Calculated properties

amorphous SiO2 film surface carrying 4.1 fluorine atoms per nm², ligand transfer F* + AlCl2(CH3) → Cl* + AlFCl(CH3), which hands Cl to a top Si atom (originally bonded to 3 O and 1 F), in-plane supercell area: 1.45 nm2 / transition-state theory on ωB97M-V//r²SCAN+rVV10 with a CCSD(T) cluster correction (remark: r2SCAN+rVV10 missed its lab check on barriers; a higher saddle may lie on the way; one patch of a glass that a learned potential made; the products lie above the transition state; the surface is metastable, as it has a lower form) / log10 of the rate of crossing the barrier in s⁻¹ (from the gas at 1 Torr, per free site, 150 °C) -4.3 / log10 of the rate of crossing the barrier in s⁻¹ (from the gas at 1 Torr, per free site, 250 °C) -3.4 / log10 of the rate of crossing the barrier in s⁻¹ (from the gas at 1 Torr, per free site, 350 °C) -2.8 / log10 of the rate constant of crossing the barrier in s⁻¹ (from the adsorbed state, 150 °C) -1.2 / log10 of the rate constant of crossing the barrier in s⁻¹ (from the adsorbed state, 250 °C) 1.4 / log10 of the rate constant of crossing the barrier in s⁻¹ (from the adsorbed state, 350 °C) 3.1
germanium (100)-(2×1) with a single iodine on each dimer atom, etch step (*Ge)2(*GeI)GeI + HF(g) → (*Ge)2GeIF + *GeHI (HF breaking the Ge-Ge dimer bond), in-plane supercell area: 1.28 nm2 / transition-state theory on RPBE//r²SCAN+rVV10 (remark: r2SCAN+rVV10 missed its lab check on barriers; a lower path may exist) / log10 of the rate of crossing the barrier in s⁻¹ (from the gas at 1 Torr, per free site, 25 °C) -37.2 / log10 of the rate of crossing the barrier in s⁻¹ (from the gas at 1 Torr, per free site, 250 °C) -20.0 / log10 of the rate of crossing the barrier in s⁻¹ (from the gas at 1 Torr, per free site, 600 °C) -10.7